rev-vdW-DF2 gives N2H4 adsorbed on Ir(111) precovered with hexafluoroacetylacetonate at 1.9 per nm² (1.61 nm² cell, hfac: hexafluoroacetylacetonate) (remark: this method missed its lab check on clean surfaces; the clean surface's cell may differ in width) a weakening of adsorption relative to the clean surface (positive if weaker) of -0.63 eV.

r2SCAN+rVV10//rev-vdW-DF2 predicts that Ru(C2H5)Cp(CO)2 adsorbed on Ru(10-15) precovered with 4.1 C2H5 per nm² (1.69 nm² cell) (remark: the same calculation in rev-vdW-DF2 missed its lab check on clean surfaces; it binds differently on the clean surface) has a weakening of adsorption relative to the clean surface (positive if weaker) of 1.52 eV.

optB88-vdW//rev-vdW-DF2 gives the Rh(C2H4)2(acac) adsorbate on Rh(211) in the presence of 5.6 pre-adsorbed Al atoms per nm² (1.78 nm² cell, acac: acetylacetonate) (remark: the same calculation in rev-vdW-DF2 missed its lab check on clean surfaces; it may split as it lands; it binds differently on the clean surface) a weakening of adsorption relative to the clean surface (positive if weaker) of -0.13 eV.

r2SCAN+rVV10//rev-vdW-DF2 gives Si2Cl6 adsorbed on Si-terminated C54-TiSi2(111) precovered with 3.3 (Cp) per nm² (simulation cell of 1.82 nm² in the surface plane) (remark: the same calculation in rev-vdW-DF2 missed its lab check on clean surfaces; the clean surface's cell may differ in width) a weakening of adsorption relative to the clean surface (positive if weaker) of -0.08 eV.

optB88-vdW//rev-vdW-DF2 predicts that SiH3Cl adsorbed on Ni/Si-terminated NiSi(111) precovered with 1.9 (EtCp) per nm² (1.54 nm² cell) (remark: the same calculation in rev-vdW-DF2 missed its lab check on clean surfaces; an adsorbed state may be short-lived; the clean surface's cell may differ in width; it binds differently on the clean surface) has a weakening of adsorption relative to the clean surface (positive if weaker) of -0.08 eV.

rev-vdW-DF2 predicts that SiH3SiH2SiH2(ads) on CoSi(100) (Co/Si-terminated, precovered with Cp at 1.9 × 10¹⁴ cm⁻²) (simulation cell of 1.56 nm² in the surface plane) (remark: this method missed its lab check on clean surfaces; an adsorbate has partly split; an adsorbed state may be short-lived; the clean surface was searched harder than the layer; the clean surface's cell may differ in width) has a weakening of adsorption relative to the clean surface (positive if weaker) of 0.28 eV.

rev-vdW-DF2 predicts that SiH3Cl on the Si-terminated PtSi(011) surface (axes b < a < c) with a precoverage of 17.7 Pt per nm² (simulation cell of 1.58 nm² in the surface plane) (remark: this method missed its lab check on clean surfaces; an adsorbed state may be short-lived; it may split as it lands; it binds differently on the clean surface) has a weakening of adsorption relative to the clean surface (positive if weaker) of -0.24 eV.

RPBE//rev-vdW-DF2 predicts that the SiH3CH3 adsorbate on a tetragonal WSi2(112) slab with Si termination and a pre-existing O adlayer of 12.9 atoms nm⁻² (simulation cell of 1.24 nm² in the surface plane) (remark: the same calculation in rev-vdW-DF2 missed its lab check on clean surfaces; the surface itself rearranges; may include a further rebuilding of the surface; it binds differently on the clean surface) has a weakening of adsorption relative to the clean surface (positive if weaker) of -0.11 eV.

RPBE//rev-vdW-DF2 gives the CoCl2 adsorbate on the CoAl(110) slab with mixed Al–Co termination and a pre-existing adlayer of 5.5 C2H5 units per nm² (simulation cell of 0.91 nm² in the surface plane) (remark: the same calculation in rev-vdW-DF2 missed its lab check on clean surfaces; the layer rearranges into a higher form than its reference, and a lower one may exist; it may split as it lands; the search may have missed a lower arrangement of the layer) a weakening of adsorption relative to the clean surface (positive if weaker) of 1.70 eV.

r2SCAN+rVV10//rev-vdW-DF2 predicts that H2(ads) on Mo3Si(110) with Si termination and a precoverage of 8.9 Si/nm² (simulation cell of 1.35 nm² in the surface plane) (remark: the same calculation in rev-vdW-DF2 missed its lab check on clean surfaces; it binds differently on the clean surface) has a weakening of adsorption relative to the clean surface (positive if weaker) of 0.38 eV.

optB88-vdW//rev-vdW-DF2 predicts that MoH2Cp2 adsorbed on Mo(110) precovered with 11.4 NH per nm² (simulation cell of 1.75 nm² in the surface plane) (remark: the same calculation in rev-vdW-DF2 missed its lab check on clean surfaces; it may split as it lands; an adsorbate's ring lies on the surface, and has nearly left its metal; an adsorbed state may be short-lived; it binds differently on the clean surface) has a weakening of adsorption relative to the clean surface (positive if weaker) of 3.45 eV.

r2SCAN+rVV10//rev-vdW-DF2 predicts that RhCl(CO)2 adsorbed on Si-terminated MnP-type RhSi(011) (axes b < a < c) precovered with 7.6 I per nm² (1.58 nm² cell) (remark: the same calculation in rev-vdW-DF2 missed its lab check on clean surfaces; it may split as it lands; it binds differently on the clean surface) has a weakening of adsorption relative to the clean surface (positive if weaker) of 2.41 eV.

optB88-vdW//rev-vdW-DF2 predicts that SiH3SiH2 adsorbed on the CH3O-precovered Si-terminated NbSi2(10-12) surface (7.8 CH3O/nm²) (simulation cell of 1.53 nm² in the surface plane) (remark: the same calculation in rev-vdW-DF2 missed its lab check on clean surfaces; the surface itself rearranges; an adsorbed state may be short-lived; the clean surface was searched harder than the layer) has a weakening of adsorption relative to the clean surface (positive if weaker) of 1.65 eV.

RPBE//rev-vdW-DF2 predicts that atomic H adsorbed on Al/Sc-terminated Al3Sc(111) precovered with 10.3 H per nm² (simulation cell of 2.03 nm² in the surface plane) (remark: the same calculation in rev-vdW-DF2 missed its lab check on clean surfaces; the clean surface's cell may differ in width) has a weakening of adsorption relative to the clean surface (positive if weaker) of 0.39 eV.

rev-vdW-DF2 predicts that Co(EtCp)2 adsorbed on Si-terminated CoSi2(111) precovered with 2.7 N(CH3)2 per nm² (simulation cell of 1.49 nm² in the surface plane) (remark: this method missed its lab check on clean surfaces; includes a transfer of charge that depends on the cell, and is probably overstated) has a weakening of adsorption relative to the clean surface (positive if weaker) of 0.46 eV.

rev-vdW-DF2 predicts that TaCl5 on Al-terminated Al3Ta(110) with 7.2 Cl atoms per nm² preadsorbed (simulation cell of 1.4 nm² in the surface plane) (remark: this method missed its lab check on clean surfaces; the surface itself rearranges; the layer rearranges into a lower form than its reference; may include a further rebuilding of the surface; it binds differently on the clean surface) has a weakening of adsorption relative to the clean surface (positive if weaker) of 1.62 eV.

RPBE//rev-vdW-DF2 predicts that SiH3N(CH3)2 adsorbed on Ni-terminated δ-Ni2Si(100) (axes b < a < c) precovered with 5.7 Cl per nm² (simulation cell of 1.05 nm² in the surface plane) (remark: the same calculation in rev-vdW-DF2 missed its lab check on clean surfaces; the layer rearranges into a higher form than its reference, and a lower one may exist; it may split as it lands; an adsorbed state may be short-lived) has a weakening of adsorption relative to the clean surface (positive if weaker) of 0.60 eV.

r2SCAN+rVV10//rev-vdW-DF2 predicts that AlH(CH3)2 adsorbed on Al-terminated γ-TiAl(110) precovered with 3.7 CH3CH(CH3)O per nm² (simulation cell of 1.37 nm² in the surface plane) (remark: the same calculation in rev-vdW-DF2 missed its lab check on clean surfaces; an adsorbed state may be short-lived; the search may have missed a lower arrangement of the layer; the slab's lower magnetic state isn't used; it binds differently on the clean surface) has a weakening of adsorption relative to the clean surface (positive if weaker) of 0.20 eV.

rev-vdW-DF2 predicts that Al(C2H5)3 adsorbed on the CO-precovered Al-terminated RuAl(100) surface (7.4 CO/nm²) (simulation cell of 1.07 nm² in the surface plane) (remark: this method missed its lab check on clean surfaces; the layer rearranges into a lower form than its reference; it binds differently on the clean surface) has a weakening of adsorption relative to the clean surface (positive if weaker) of 0.49 eV.

RPBE//rev-vdW-DF2 gives AlH(CH3) on Al-terminated θ-CuAl2(001) with 6.8 preadsorbed I atoms per nm² (simulation cell of 1.46 nm² in the surface plane) (remark: the same calculation in rev-vdW-DF2 missed its lab check on clean surfaces; the surface itself rearranges; it binds differently on the clean surface) a weakening of adsorption relative to the clean surface (positive if weaker) of 0.00 eV.